orthorhombic Ta2NbNi2RuB4 (Pmm2, No. 25) was studied in PBEsol, where its bulk modulus B equals 290 GPa.
Within r2SCAN, cubic aluminium phosphide is found to have a bulk modulus B of 90 GPa. In experiments on AlP (F-43m), the bulk modulus is 95 GPa.
Within r2SCAN, rhombohedral Ni10Ge2SbO16 (R-3m, No. 166) is found to have a ΔHf of -1.30 eV/atom.
a rhombohedral Ba4InSnSb2O12(11-26) slab (R-3m, No. 166) was studied in PBEsol, where its surface energy per unit area equals 0.89 J/m2.
orthorhombic Ca2GaAlO5 (Ima2, No. 46) was studied in r2SCAN, where its bulk modulus B equals 150 GPa.
Within r2SCAN, hexagonal Sc3O (P6_322, No. 182) (remark: the magnetic order is undecided) is found to have a max. atomic moment of 0.21 μ_B, a magnetization of 0.00 T, a magnitude of the spin polarisation of the Fermi-level density of states of 0.00 % and a lowest energy among non-FM spin configurations, referenced to FM of -4 meV per magnetic atom.
MgAs2O6 (P42/mnm) was studied in HSE06, where its net spin moment equals 0.00 μ_B/atom.
Within r2SCAN, monoclinic HfTa7Ge8As7Se (Pm, No. 6) is found to have a ΔHf of -0.45 eV/atom.